Calculated properties

| formula | case | method | remark | result |
|---|---|---|---|---|
| decomposition of surface-bound MoOF₄ to surface-bound MoOF₃ and F on Mo(110) with 10.7 coadsorbed H atoms per nm² | 1.12 nm² surface supercell | r²SCAN+rVV10//rev-vdW-DF2 | the same calculation in rev-vdW-DF2 missed its lab check on clean surfaces' barriers; the saddle is mainly another motion than the bond's breaking | Ea from the adsorbed reactant 0.46 eV; transition-state energy referenced to the vapour-phase reactant -3.03 eV; transition-state destabilization relative to the clean surface, both energies referenced to the gas (positive = less stable) 1.07 eV |
| reaction iPr-dad* → CH3CH(CH3)NCHCH* + CH3CH(CH3)N* on Ni/Si-terminated NiSi(010) (axes b < a < c) | iPr-dad: 1,4-diisopropyl-1,4-diazabutadiene | optB88-vdW//rev-vdW-DF2 | the same calculation in rev-vdW-DF2 missed its lab check | Ea from the adsorbed reactant 0.59 eV; transition-state energy referenced to the vapour-phase reactant -2.74 eV |
| the reaction Ni(iPr-amd)2* → Ni(CH3CH(CH3)NC(CH3)NC(CH3)CH3)(iPr-amd)* + H* on Al/Ni-terminated NiAl(110) precovered with 21.9 Ni per nm² | 1.64 nm² cell, iPr-amd: N,N'-diisopropylacetamidinate | optB88-vdW//rev-vdW-DF2 | the same calculation in rev-vdW-DF2 missed its lab check on clean surfaces' barriers; the program warned about an electronic state | Ea from the adsorbed reactant 1.22 eV; transition-state energy referenced to the vapour-phase reactant -3.59 eV |
| elementary step CH₃OH* ⟶ CH₃O* + H* on a Ru(10-15) surface precovered with 4-isopropyltoluene at 0.6 nm⁻² | 1.69 nm² cell, cymene: p-cymene | r²SCAN+rVV10//rev-vdW-DF2 | the same calculation in rev-vdW-DF2 missed its lab check on clean surfaces' barriers; the search may have missed a lower arrangement of the layer | Ea from the adsorbed reactant 0.60 eV; transition-state energy relative to the separately adsorbed products 1.71 eV |
| reaction AlH(CH3)2* → Al(CH3)2* + H* on Al-terminated θ-CuAl2(001) precovered with 2.2 Me-amd per nm² | 1.83 nm² cell, Me-amd: N,N'-dimethylacetamidinate | optB88-vdW//rev-vdW-DF2 | the same calculation in rev-vdW-DF2 missed its lab check on clean surfaces' barriers; the layer has a lower arrangement that the search missed | Ea from the adsorbed reactant 0.56 eV; transition-state energy relative to the separately adsorbed products 0.15 eV; transition-state energy referenced to the vapour-phase reactant -1.59 eV |
| the reaction NH2N* → NHN* + H* on Rh(100) | - | optB88-vdW//rev-vdW-DF2 | the same calculation in rev-vdW-DF2 missed its lab check | Ea from the adsorbed reactant 0.76 eV |
| the reaction Ir(acac)(CO)2* → Ir(CO)2* + acac* on Ir(211) precovered with 1.6 acac per nm² | 1.82 nm² cell, acac: acetylacetonate | optB88-vdW//rev-vdW-DF2 | the same calculation in rev-vdW-DF2 missed its lab check on clean surfaces' barriers; the layer rearranges into a higher form than its reference, and a lower one may exist; the layer has a lower arrangement that the search missed; the barrier may be too high, as the path starts above the reactants' lowest state; the search may have missed a lower arrangement of the layer | Ea from the adsorbed reactant 0.40 eV |
| reaction Ru(EtCp)2* → Ru(EtCp)* + (EtCp)* on Al-terminated RuAl(100) precovered with 4.3 C2H5 per nm² | 1.61 nm² surface supercell | RPBE//rev-vdW-DF2 | the saddle has no imaginary mode on a rigid slab; DFT didn't follow the whole path; the reactant is unbound in this method, so this means little | Ea from the adsorbed reactant 2.96 eV |
| Al(CH₃O)I₂* → AlI₂* + CH₃O* on aluminum-terminated D0₂₃-phase ZrAl₃(110) | - | rev-vdW-DF2 | this method missed its lab check | Ea from the adsorbed reactant 0.73 eV; transition-state energy referenced to the vapour-phase reactant -2.32 eV |
| elementary step cyclo[C(CH₃)CH(SiI₂)CHCHCH]* → cyclo[C(CH₃)CH(SiI)CHCHCH]* + I* on ScSi(010) (Sc/Si termination, lattice parameters c < a < b) | - | r²SCAN+rVV10//rev-vdW-DF2 | the same calculation in rev-vdW-DF2 missed its lab check | Ea from the adsorbed reactant 0.11 eV |